DFT results

We ran PBEsol on orthorhombic Ag1 Cu5 Sc4 in Amm2, no. 38 and found that its E_f is -0.24 eV atom⁻¹.
When hexagonal Co1 Ru1 Ta1 in P63/mmc, no. 194 is calculated with PBEsol, the E_f is -0.30 eV atom⁻¹.
We ran PET-MAD-S 1.6 (machine-learned potential) on rhombohedral F6 Fr1 Nb1 in R-3, no. 148 and found that its E_f is -3.41 eV atom⁻¹.
We ran PET-OMat-S (machine-learned potential) on tetragonal Cu3 Ni1 Sc4 in P4/mmm, no. 123 and found that its E_f is -0.33 eV atom⁻¹.
We ran WC on In2Al3As4Sb in Imm2 (remark: doubtful: it includes the strain energy of another functional's geometry) and found that its E_f is -0.28 eV atom⁻¹.
When monoclinic Mo1 Nb2 Se6 in C2/m, no. 12 is calculated with HSE06+D3(BJ) (remark: doubtful: it includes the strain energy of another functional's geometry), the E_f is -0.80 eV atom⁻¹.
When orthorhombic Ru6 Ti5 W1 in Immm, no. 71 is calculated with HSE06 (remark: doubtful: it includes the strain energy of another functional's geometry), the E_f is -0.79 eV atom⁻¹.
When trigonal Cl6 Cs1 Ta1 Tl1 in P3m1, no. 156 is calculated with LDA, the E_f is -1.60 eV atom⁻¹.